Compound & Symmetry & Case & Method & Remark & Result \\
\hline
La₄Lu₂O₉ & P3̄m1, no. 164 & - & DFT-PBEsol & - & softest optical mode frequency at q = 0 (negative if unstable) 47.61 cm^-1; average high-frequency dielectric constant 4.828; zero-frequency electronic refractive index (directional average) 2.197; linear birefringence (e-ray index minus o-ray index) -0.028 \\
AgAuSn₄ & P4/mmm, no. 123 & - & TM & - & density of states within about 0.4 eV of the Fermi energy 0.475 states/eV per atom \\
AlGa₂Sb₃ & Pmm2, no. 25 & - & DFT (r2SCAN) & - & softest optical mode frequency at q = 0 (negative if unstable) 45.26 cm^-1; average κ_L at 300 K 37.98 W m⁻¹ K⁻¹; isotropic average of the lattice thermal conductivity tensor at 300 K in the absence of isotopic disorder 38.74 W m⁻¹ K⁻¹ \\
Cu₃GaS₄ & I4̄2m, no. 121 & - & DFT (r2SCAN) & - & resistivity ρ at 300 K 28 uOhm cm \\
Mn₅Si & Cmmm, no. 65 & at 8 GPa & WC & - & magnetization M 0.5 Bohr magnetons per atom \\
H₂K₂Te & C2/c, no. 15 & - & hybrid DFT (HSE06) & - & cell length a 10.19 Å; lattice parameter b 5.786 Å; c lattice constant 10.09 Å; D_calc 2.481 g/cm³; mean nearest-neighbour distance 2.345 Å; β angle of the conventional unit cell 110.7 degrees \\
Co₂LaPbSi & I4mm, no. 107 & - & r²SCAN+rVV10 & - & volume 19 Å^3/atom \\
AsBa₂I₂SbSr₂ & P2/m, no. 10 & - & TASK & - & calculated min. direct gap 2.108 eV \\
Ca₂Cu₃Sb & R3̄m, no. 166 & - & DFT (r2SCAN) & - & resistivity ρ at 300 K 33 uOhm cm \\
P₅Sb & Cm, no. 8 & - & HSE06+D3(BJ) & - & calculated band gap 0.7 eV \\
Al₂Co₃Ge₂ & Immm, no. 71 & +0.5% biaxial strain parallel to (100) & CHGNet 0.3.0 (machine-learned potential) & without LO-TO splitting & top zone-centre optical mode 267 cm^-1 \\
Rb2H2Se & C2/c & - & DFT-PBEsol & - & softest optical mode frequency at q = 0 (negative if unstable) -117.4 cm^-1; average high-frequency dielectric constant 3.587; zero-frequency electronic refractive index (directional average) 1.894 \\
KO₈ & I4mm, no. 107 & - & DFT-PBEsol & - & density of states within about 0.2 eV of the Fermi energy 0.432 states/eV per atom \\
Al₂Hf₂O₇ & C2/m, no. 12 & - & DFT (r2SCAN) & - & volume 12 Å^3/atom \\
Mg₅Y & Cmmm, no. 65 & [001], [100] shear strain component = +2.4% & DFT (r2SCAN) & - & mean nearest-neighbour distance 3.141 Å; minimum first-shell distance around Mg 3.015 Å; longest Mg bond length in the first coordination shell 3.366 Å \\
BiF₆Tl & R3̄m, no. 166 & - & MS0 & - & volume 18 Å^3/atom \\